DFT results

Calculations on the gas-phase dissociation IrO2Br2 → IrOBr2 + O with PBE0-D3(BJ)//ωB97X-D3(BJ) (remark: not checked against measurements) yield a D_0 of 3.20 eV.
With PBEsol + Landauer transport, we obtain for the asymmetric Σ75 grain boundary (3 -4 0)/(2 -11 10) (52.2°) of Rh (fcc) with O at the interface (lowest-energy configuration from the search, coverage 5.54 nm⁻²) (remark: the same calculation in r2SCAN missed its lab check on pure metals' clean boundaries; the solute changed the boundary's structure) a solute-induced increase in specific grain boundary resistance of 0.107 fΩ m², an ASR (area-specific resistance) of 0.530 fΩ m², a mean electron reflection probability for incidence from the (3 -4 0) grain of 55.3 %, a mean electron reflection probability for incidence from the (2 -11 10) grain of 54.8 % and an areal Landauer conductance of 1.039 ×10¹⁵ S/m².
With r²SCAN+rVV10, we obtain for the reaction [C4H11O3Si]* + Mo(CO)6 → [C4H11O3Si]Mo(CO)5* + CO at a full inhibitor layer of butyltrihydroxysilane (bound by Si(nBu)(OH)3 + OH* → SiC4H11O3* + H2O; 3.6 per nm²) on amorphous Al2O3 with 7.2 OH per nm² (1.11 nm² cell) (remark: one patch of a glass that a learned potential made; the reference layer relaxed to a lower form; the slab has a lower form) a q_Bader of the reacting Mo atom at the transition state of 1.44 e.
With PBE0-D3(BJ), we obtain for the gas-phase reaction Ta(nPr)F4 → TaHF4 + propene (remark: not checked against measurements; the saddle lies below the separated products) a H_TS − H_reactants at 298 K, single step of 129.7 kJ/mol and an entropy of activation at 298 K and 1 bar (one step) of -13 J/(mol K).
Calculations on a Zn atom (bonded to 4 O at 1.94 to 2.03 Å) in amorphous Ga-Zn oxide (Ga:Zn = 1:1) (defect-free, quenched sample 1) with DFT (r2SCAN) (remark: such values missed their lab check; a learned potential made the glass; the sign means little, as η is near 1) yield a ⁶⁷Zn NMR quadrupolar coupling parameter C_Q of -17.2 MHz and a quadrupole asymmetry parameter η of 0.90.
With RPBE//r²SCAN+rVV10, we obtain for the reaction HCl(g) → Cl(surface) + 1/2 H2(g) on Cl-terminated Si(111) (one Cl per top Si atom) with 3.5 Cl per nm² additionally adsorbed (periodic surface cell, 1.15 nm² in area) (remark: r2SCAN+rVV10 missed its lab check on metals; a rebuilt layer, which a real surface needn't reach) a mean ΔE_rxn from zero up to this coverage of 0.46 eV.
With PBE0-D3(BJ), we obtain for gaseous Si(NMe2)3(NEt2) a shortest Si-N bond in the coordination sphere of the central atom of 1.722 Å, a longest Si-N bond length, centre to ligand of 1.725 Å, a central Si atomic charge from intrinsic atomic orbitals of 1.48 e and a Q_Bader of the central Si of 3.15 e.
With r²SCAN-D4/SMD//B3LYP-D4, we obtain for the Si–H bond-breaking reaction of Si(OSiH3)3–H, a cluster model for native SiO_x on Si, with NH2O⁻(aq) (1 M etchant, 3 more waters treated explicitly, associative channel) (remark: this method missed its lab check) a Gibbs free energy of association of the separated reactants into the reactant complex at 25 °C of 32.8 kJ/mol, a free-energy difference at 25 °C (first intermediate, an adduct, minus separated reactants) of -10.6 kJ/mol, a relative Gibbs energy of TS2 (Si-O formation and H transfer, 25 °C, separated reactants = 0) of 24.3 kJ/mol, a free energy of intermediate 2 (an adduct) with respect to the isolated reactants at 25 °C of 16.5 kJ/mol, a Gibbs energy of the third transition state relative to the separated reactants (Si-H breaks and H transfer, 25 °C) of 27.9 kJ/mol and a G(product complex) − G(separated reactants) at 25 °C of -91.9 kJ/mol.
With rev-vdW-DF2, we obtain for acac adsorbed on Ir(111) (acac: acetylacetonate) a shortest O–Ir bond length between adsorbate and surface of 2.02 Å, a shortest C–Ir bond length between adsorbate and surface of 2.13 Å, a longest intra-adsorbate C-C bond length of 1.56 Å and a longest carbon-oxygen bond length in the adsorbate of 1.38 Å.
Calculations on the calcium self-interstitial in CaSi in Cmcm with RPBE + transition-state theory with r²SCAN vibrations (remark: the same calculation in r2SCAN missed its lab check on diffusion in compounds; a lower path may exist) yield a log10 of the defect diffusion coefficient along the b axis in cm²/s at 300 °C of -11.6.
With RPBE//rev-vdW-DF2, we obtain for adsorbed NH on the Ru/Si-terminated (110) surface of CsCl-type RuSi (slab area 0.97 × 10⁻¹⁴ cm² per cell) (remark: not checked against measurements) an average formation energy per adsorbate at a coverage of 1.0 nm⁻², relative to gas-phase NH3 and H2 of 0.49 eV and an average formation energy per adsorbate at a coverage of 4.1 nm⁻², relative to gas-phase NH3 and H2 of 0.40 eV.
Calculations on the elementary step N2* → 2N* on Mo(110) with an O precoverage of 10.7 × 10¹⁴ atoms/cm² (slab area 1.12 × 10⁻¹⁴ cm² per cell) with r²SCAN+rVV10//rev-vdW-DF2 (remark: the same calculation in rev-vdW-DF2 missed its lab check on clean surfaces' barriers; the layer has a lower arrangement that the search missed; the barrier may be far too high, as the path may not begin at the reactant's lowest pose; the layer rearranges into a higher form than its reference, and a lower one may exist) yield an energy barrier for the surface reaction from the adsorbed initial state of 1.19 eV, a TS energy vs. gas-phase reactant of 0.47 eV and a transition-state energy relative to that on the clean surface, both referenced to the gas phase of 1.58 eV.
Calculations on Cu on Ge's site in rutile GeO2 in P42/mnm (in its lowest form at each charge) with hybrid DFT (HSE06) (remark: the supercell may bias an open shell's anisotropy; not checked against measurements) yield a gradient of formation energy against tensile biaxial strain, (001) plane, charge -1, p-type limit (E_F at VBM) of -34 meV/% and a formation energy change per unit tensile strain under [100] uniaxial stress, q = -1, E_F at the valence band maximum of -9 meV/%.
Calculations on cleavage through a sheet of interstitial H in the (111) plane of Cu in Fm-3m (4.52 H per nm² or 1 per 4 primitive cells of the plane, neutral cell, cut between atomic planes 2.06 Å apart) with DFT (r2SCAN) yield a cleavage stress σ at an opening of 0.25 Å (unrelaxed) of 16.7 GPa, a cleavage stress σ at an opening of 0.45 Å (unrelaxed) of 19.7 GPa, a cleavage stress σ at an opening of 0.65 Å (unrelaxed) of 18.4 GPa, a cleavage stress σ at an opening of 0.9 Å (unrelaxed) of 15.0 GPa, a cleavage stress σ at an opening of 1.4 Å (unrelaxed) of 8.56 GPa and a cleavage stress σ at an opening of 2.2 Å (unrelaxed) of 3.08 GPa.
With hybrid DFT (HSE06), we obtain for Fe on In's site in bixbyite In2O3 in Ia-3 (charge 0, spin 5/2, on the In site with 6 O at a mean 2.19 Å, about C2 symmetry, nucleus: O with 3 In at 2.12 to 2.19 Å and 1 Fe at 2.16 Å, 2.16 Å from the atom with the most spin, mean of 2 alike) a p-projected spin magnetization within the atom's PAW sphere of 0.066 electrons.
Calculations on a Ru atom (bonded to 10 C) of intact adsorbed RuCp2 on bare RuAl(110) (coverage 1.00 per nm²) with RPBE ΔSCF on r²SCAN+rVV10 geometries (remark: its lab check passed, but had no case like this; at best metastable, as a reacted form is lower; a charge-transfer final state, so the main line may lie higher; less sure for a transition metal in a compound) yield a XPS chemical shift of Ru 3d5/2 from the substrate component of 1.70 eV.